Simulation summary

amorphous InGaZnO4 with a low mass density of 5.24 g cm⁻³, O atom (bonded to 1 In, 1 Ga and 1 Zn; 3.32 Å from the defect) at an O vacancy (charge 0; the missing O was bonded to 3 In and 1 Zn; nearest metals In at 1.5 Å, In at 2.0 Å, Zn at 2.8 Å, In at 2.8 Å and In at 3.3 Å) by LAK on r2SCAN geometries (remark: such values missed their lab check; a learned potential made the glass) → quadrupole coupling C_Q of ¹⁷O 4.89 MHz